Computed values

## HgCd2O3 (10-11) (R-3m)
r2SCAN meta-GGA results
surface energy γ: 0.74 J m⁻²

## LuNi7O8 (I4/mmm)
r2SCAN+U results
rigidity modulus: 92 GPa
Young's modulus: 239 GPa

## LuAg3Br6 (P21/c)
r2SCAN+rVV10 results
net magnetic moment μ: 0.00 Bohr magnetons per atom

## Al2RuO5 (Cmcm)
r2SCAN meta-GGA results
ρ_calc: 4.63 g cm⁻³
decomposition energy (negative if stable): 165 meV atom⁻¹
crystal binding energy relative to isolated atoms: 5.81 eV atom⁻¹

## Pt2Se (P21/m)
r2SCAN+rVV10 results
calculated energy gap: 0.00 eV

## Cu3TaO4 (C2/c)
r2SCAN meta-GGA results
enthalpy of formation: -1.51 eV atom⁻¹

## Na3Co(CO3)2Cl (Fd-3)
r2SCAN+U results
enthalpy of formation: -1.81 eV atom⁻¹

## Nb2FeCo (P2/c)
r2SCAN meta-GGA results
mean atomic volume: 14.8 Å^3/atom

## Fe2AlCrO6 (Pna21)
r2SCAN+U results
net magnetic moment μ: 0.00 Bohr magnetons per atom

## Cu2Co3O5 (C2/m)
r2SCAN+U results
bulk elastic modulus: 169 GPa

## Ba2IrO5 (Pnma)
r2SCAN meta-GGA results
net magnetic moment μ: 0.00 Bohr magnetons per atom

## K4Fe3AlO8 (Cc)
r2SCAN+U results
maximum local magnetic moment: 3.72 μB
saturation magnetization: 0.00 T
energetic preference for ferromagnetism over the lowest-lying alternative ordering: -150 meV per magnetic atom

## ZrTcO4 (I-4m2)
a test of r2SCAN's magnetic order (no splitting calculated) results
remark: not an altermagnet
mean AM spin splitting at the HSE06 level: 0.000 eV

## Pb2TiO6 (P42/mnm)
r2SCAN+U+rVV10 results
mean atomic volume: 12.7 Å^3/atom

## Ca2NiPdNH (Pmmm)
r2SCAN meta-GGA results
ρ_calc: 4.80 g cm⁻³
crystal binding energy relative to isolated atoms: 4.03 eV atom⁻¹
DOS at E_F: 0.28 per eV per atom

## MgV2O4 (I41/a)
r2SCAN+U results
ρ_calc: 4.22 g cm⁻³
measured: MgV2O4 (magnesiocoulsonite, spinel, Fd-3m): density 4.31 g/cm³ (natural mineral)